Calculated properties

Task: estimate the DFT (PBE) result for substitutional In on the Sn site (site 1 of 2) in orthorhombic Ag3Cu3Sn2 (No. 25) (In doping level: 25%).
Answer: electronic DOS in a window of about ±0.4 eV centered on the Fermi energy 0.276 states/eV per atom

Task: estimate the DFT (PBE) result for the (001) surface plane of fcc Ag (12.2 Å thick).
Answer: work function Φ 4.08 eV
Experimentally, it has a work function of 4.64 eV (fcc, single crystal, (001) face).

Task: estimate the PET-OMat-S (machine-learned potential) result for substitutional S on the Cl site in rhombohedral Ba2ClP (No. 166) (1 out of 7).
Answer: energy of substitution 1.24 eV

Q: What does DFT-LDA give for the (0001) surface of hcp Co (P63/mmc) (14.1 Å film)?
A: The work function Φ is 5.01 eV.
When it is measured, the work function is 5.2 eV (single crystal, (0001) face, angle-resolved photoemission).

Task: estimate the DFT (PBE) result for Li substituting for Mg in η-MgZn2 (P63/mmc) (8.33% Li).
Answer: electronic DOS in a window of about ±0.4 eV centered on the Fermi energy 0.255 states/eV per atom

Task: estimate the DFT-LDA result for rhombohedral ordered PbSe0.8Te0.2 (No. 166) (remark: doubtful: the gap is so narrow that the bands may be inverted).
Answer: conduction-band effective mass 0.10 m_0

Q: What does DFT (PBE) give for the (001) surface of WGeSi (Cmcm) (4.6 Å film)?
A: The average nearest-neighbor distance ⟨d_NN⟩ is 2.552 Å, the slab thickness d between the centres of the outermost atoms is 3.577 Å and the minimum atomic pair distance r_min is 2.481 Å.

Q: What does DFT-LDA give for the (11-20) surface plane of trigonal ordered In0.5Ga0.5Sb (No. 156) (8.9 Å thick)?
A: The valence band maximum below the vacuum level is 4.91 eV.